formula  space group  case  theory  remark  result
tetragonal BaTiO3 (001) (space group P4mm) grown on SrO-terminated SrRuO3(001) and capped by SrO-terminated SrMoO3(001), in short circuit  -  17 cation planes thick, ending in TiO2, cubic perovskite SrRuO3 and cubic perovskite SrMoO3 strained to fit the film, abrupt single-domain model, polarized away from the top interface  spin-polarized r²SCAN+rVV10 on geometries relaxed without spin  the same calculation in HSE06 missed its lab check; sensitive to the k-mesh; sensitive to spin; a band edge is near the Fermi level in r2SCAN+rVV10, so carriers may spill into the film  electron barrier Φe at the interface with negative bound polarization charge 0.27 eV; conduction-band offset from the electrode Fermi level (P toward the interface) 0.00 eV; hole Schottky barrier height with polarization pointing away from the interface 1.95 eV; hole injection barrier at the electrode to which the polarization points 2.22 eV
bixbyite In2O3(111) with a bridging hydroxyl coverage of 3.4 OH/nm²  -  reaction O-SnMe(NMe2)2* + H2O → O-SnMe(NMe2)(OH)* + HNMe2 (co-reactant's ligand exchange; following O-H* + SnMe(NMe2)3 → O-SnMe(NMe2)2* + HNMe2; the grafted Sn is bonded to one O of the surface), A = 1.78 nm² per surface cell  r²SCAN+rVV10  -  Sn-O internuclear distance across the new bond in the optimized product structure 1.99 Å; H-O internuclear distance across the new bond in the optimized product structure 0.97 Å
perovskite BaTiO3 with 2 N for O and 1 O vacancy in 8 formula units  -  lowest arrangement found, stress-free, space group P1, pseudocubic axes a ≤ b ≤ c  GGA-PBEsol  not checked against measurements; includes local shifts around the defects  mean Ti polar displacement ⟨ua⟩ 0.014 Å; average Ti polar off-centering along b 0.114 Å; mean Ti polar displacement along the c axis 0.095 Å
(101) surface of α-cristobalite SiO2 with 4.9 Q³ silanols/nm²  -  band of the symmetric Al-C stretch of CH3 bonded to Al (mixed with the rock of CH3 bonded to Al; the higher in wavenumber of 2 such; one mode per cell) at the reacting site after the step O-SiMe3* + Al2Me6 → O-Al2Me5* + SiMe4 (earlier: SiMe3(NMe2) binds at O-H and loses NMe2 as HNMe2), in-plane cell area of 1.6 nm²  GGA-PBEsol  not checked against measurements; the product may have lower forms  out-of-plane IR intensity per cell 2.8 km/mol
monoclinic hafnium dioxide  -  In–Nb complex (In_{Hf}–Nb_{Hf}), charge -1, spin 1/2, about C1 symmetry, nucleus: In with 7 O at 2.12 to 2.39 Å, part of the defect, 3.84 Å from the atom with the most spin  PBEsol on HSE06 geometries  -  e²Qq/h of ¹¹⁵In -69.5 MHz; Voronoi spin population of the atom 0.008 electrons
amorphous Ta2O5 surface at a coverage of 4.7 OH per nm²  -  Hf atom (in C8H26HfN4; bonded to 4 N, and to 2 O of the surface) of reacted Hf(NMe2)4 (turned into C8H26HfN4 (with H2 from the slab, on O)), areal coverage of 0.79 per square nanometer  r²SCAN on r²SCAN+rVV10 geometries  one small patch, and a learned potential made the glass; the surface is metastable, as it has a lower form; other products may be lower  Bader effective charge of hafnium in the ground state 2.49 e; Bader atomic charge q(Hf) in the core-hole final state, hole charge counted 2.52 e; extra electrons in the adsorbate's Bader volumes with the core hole relative to the ground state (overestimate of charge transfer) 0.23
V_O + H near the Al2O3/GaN(0001) interface  -  1.1 Å into amorphous Al2O3 from interface 2 (N face, (000-1), of GaN)  TASK  one site in one model; shallow levels aren't counted; the passivant doesn't stay bonded at the defect; the defect moves or rebonds away from this site; includes a wider rearrangement of the stack; its depth differs with its charge  stable charge state at the VBM of GaN 3 e; thermodynamically stable charge state at EF = E_CBM in GaN -1 e
bcc tantalum metal  -  diffusion of the Ti_{Ta}-V_{Ta} complex, path: the lowest for long-range travel  r²SCAN  a rival form or path lies close; the same calculation in PBEsol missed its lab check  lowest principal value of the migration dipole tensor, P_saddle − ⟨P_ground⟩ with the ground state averaged over its orientations (positive when it dilates the lattice) -3.3 eV; intermediate principal value of the saddle-point elastic dipole tensor relative to the orientation-averaged ground state (positive = expansive) 0.8 eV; maximum eigenvalue of the elastic dipole difference P_saddle − ⟨Pgs⟩, with ⟨ ⟩ the average over orientations (positive = expansive) 1.3 eV
fourth transition state in the aqueous cleavage of the Si-O bond of SiF3-OAl(OH)2(H2O) (a cluster model of a silicate of Al) by HF2⁻  -  3 further explicit waters, etchant at 1 mol/L, associative path; at this point: Si-O breaks  B3LYP-D4/C-PCM  -  length of the Si–O bond to the leaving group 3.066 Å; imaginary frequency magnitude 70 1/cm
4H-carborundum  P6_3mc  Mg–O complex (Mg_{Si}–O_{C}), 4H polytype, charge -1, Cs symmetry, local vibrational mode: the only one, in a phonon gap  PBEsol at r²SCAN's lattice  its lab check passed, but had no case like this  harmonic frequency ω 618 1/cm
Si-Si bond cleavage in Si(OH)3-SiH2SiH3 (a cluster model of silicon) by F⁻ in aqueous solution  -  3 added explicit waters, c(etchant) = 1 mol/L, along the associative path  ωB97M-V/C-PCM//B3LYP-D4  this method missed its lab check; the change with temperature is unreliable  log10 of the pseudo-first-order Eyring rate constant per bond in s⁻¹ at 80 °C and 1 mol/L etchant 5.5
amorphous Ga-Zn mixed oxide with a molar Ga-to-Zn ratio of 1:2  -  O vacancy holding one H (charge 0; as H on metal; the missing O was bonded to 1 Ga and 2 Zn; nearest metals Zn at 1.2 Å, Ga at 1.7 Å, Zn at 2.5 Å, Zn at 3.3 Å and Ga at 3.4 Å)  LAK on r²SCAN geometries  not checked against measurements; a learned potential made the glass; it may ionize in a larger cell; this form is never the stable one in HSE06  rms width of the whole ESR spectrum from In, Ga and H hyperfine coupling 78.5 mT; rms EPR linewidth ΔB_rms (whole pattern, In, Ga and H hyperfine structure, top-contributing nucleus left out) 3.7 mT; PR_spin (fraction of cell, ≈160 atoms) 0.045
a 6-atom Mn cluster on TiN(111), with a full layer of O in the places of the next N  -  lowest form found, unreacted with the surface  r²SCAN+rVV10  this method missed its lab check; a larger cell may hold a lower, longer shape; an idealized termination  energy gain per atom on clustering of isolated adatoms (positive if clustering is favourable) -0.06 eV; energy to remove one atom from the cluster as an isolated adatom -0.02 eV; Eb/n relative to isolated gas-phase atoms (positive = bound) 2.67 eV; fragmentation energy, N → 4 + 2 atoms, both fragments adsorbed -0.16 eV; fragmentation energy, N → 3 + 3 atoms, both fragments adsorbed -0.35 eV
amorphous In-Zn oxide (In:Zn = 5:1)  -  O atom (neighbours In at 2.08 Å (which has 6 O), In at 2.10 Å (5 O), In at 2.14 Å (6 O); 2.75 Å from the defect) at interstitial H (charge -1; as H on metal; nearest metals In at 1.9 Å, In at 2.0 Å, Zn at 2.7 Å, In at 3.2 Å and In at 3.4 Å)  LAK ΔSCF on r²SCAN geometries  not checked against measurements; a learned potential made the glass; usually not the lowest form at this charge; without the cell's charged background, about 0.2 eV higher per unit of positive charge  O 1s core-level shift (CLS) from the mean O binding energy in the pristine film -0.47 eV
Ga on Hf's site near the interface of amorphous HfO2 on amorphous InGaZn4O7  -  6.0 Å into the amorphous HfO2 from interface 2, at a site bonded to 6 O  TASK  one site in one model; involves a charge at which the stack's own anions bond to each other; a charge may be bound only by the small cell; the same calculation in HSE06 missed its lab check  effective U for charge state +1 1.96 eV; effective U for charge state 0 -0.73 eV
amorphous In-Zn mixed oxide with a molar In-to-Zn ratio of 2:1  -  O atom (bonded to 4 In; 2.56 Å from the defect) at an O vacancy holding one H (charge +1; as H on metal; the missing O was bonded to 4 In; nearest metals In at 1.9 Å, In at 2.1 Å, In at 2.4 Å, In at 2.6 Å and In at 3.3 Å)  r²SCAN  such values missed their lab check; a learned potential made the glass  C_Q(¹⁷O) 1.72 MHz; EFG asymmetry parameter η 0.16
bare Ru(0001) slab  -  surface Ru atom (bonded to 9 Ru, and to Pt of the adsorbate; level with the adsorbate-free surface's top heavy atom; one of 3 alike) beside intact adsorbed Pt(MeCp)Me3, areal coverage of 0.99 per square nanometer  RPBE ΔSCF on r²SCAN+rVV10 geometries  its lab check passed, but had no case like this; partly dissociated, with a bond stretched by over 18%; at best metastable, as a reacted form is lower  Ru 3d5/2 BE (vs. EF, one-point calibration to experiment) 279.72 eV; Ru 3d5/2 binding energy shift relative to the substrate peak -0.28 eV
vapor-phase conversion of TaH2I3 and AlH3 into TaH3I2 and AlH2I by exchange of ligands  -  -  ωB97X-D3(BJ)  -  298 K reaction entropy at 1 bar 35.7 J/(mol K); ZPE contribution to the enthalpy of reaction 0.8 kJ mol⁻¹
single Ar atom inserted into amorphous Ti35Si22N43  -  in one cell, at the most stable site, with nearby atoms N 2.68, N 2.69, Ti 2.69, N 2.74, Ti 2.97, N 3.01, Ti 3.01, Ti 3.03, N 3.04, N 3.05, Ti 3.05, Ti 3.44 Å away  r²SCAN  a most stable site has a host atom moved to another place, and a lower one may have been missed; a learned potential made the glass  Bader effective charge of Ar -0.08 e; approximate partial volume of Ar 11.8 Å^3; difference in total cell moment, with added Ar minus host alone 0.12 Bohr magnetons; maximum atomic displacement in the host (occurring for Ti) 2.17 Å
antipolar Pbca phase of ZrO2 with Ba and W substituted on 6.25% and 6.25% of the cation sites, respectively  -  fully relaxed, single Zr28Ba2W2O64 SQS  HSE06 on r²SCAN+rVV10 geometries  not checked against measurements  ΔE vs. Pca2_1 4.4 meV per formula unit
Ga2O3 with an amorphous structure  -  O atom (neighbours Ga at 1.80 Å (which has 4 O), Ga at 1.87 Å (4 O), Ga at 2.13 Å (6 O)), undefected host, quenched structure no. 8, broadening width 1 eV, energies corrected to reproduce the experimental peak in ZnO  r²SCAN with a full core hole  such values missed their lab check; a learned potential made the glass  O K-edge onset energy (σ = 0.25 Mb) 531.83 eV; normalized first moment of the O K-edge XAS spectrum over 528–548 eV 538.74 eV; X-ray absorption peak energy Ep (O K edge, 1st of 2 peaks) 534.7 eV; E_peak (O K-edge XAS, 2nd of 2 peaks) 538.1 eV
adsorbate-free Nb(110) surface  -  ordered monolayer of the phosphonic acid C6H7O3P (R-PO(OH)2 → RPO3H* + ½ H2, R = phenyl), 2-molecule cell, 5.21 molecules/nm²  rev-vdW-DF2  not checked against measurements  substrate workfunction (WF) before SAM deposition 4.69 eV
gaseous IrMe(CO)  -  name: carbonyl(methyl)iridium  binary-encounter-Bethe (BEB) theory on G0W0 levels//ωB97X-D3(BJ)  not checked against measurements  Maxwell-averaged electron ionisation rate coefficient ⟨σv⟩ at Te = 2 eV 9.8e-16 m³/s; Maxwell-averaged electron ionisation rate coefficient ⟨σv⟩ at Te = 3 eV 5.6e-15 m³/s; Maxwell-averaged electron ionisation rate coefficient ⟨σv⟩ at Te = 5 eV 2.8e-14 m³/s; Maxwell-averaged electron ionisation rate coefficient ⟨σv⟩ at Te = 10 eV 1.2e-13 m³/s
bare GaN(10-10)  -  F atom (bonded to Xe, and to Ga of the surface) of intact adsorbed XeF2, coverage 1.01 per nm²  HSE06 ΔSCF on r²SCAN+rVV10 geometries  its lab check passed, but had no case like this; at best metastable, as a reacted form is lower; less sure, as electrons probably drifted into a level that the hole pulls down  BE(F 1s) relative to E_vac of the surface prior to adsorption (single-line experimental calibration) 689.74 eV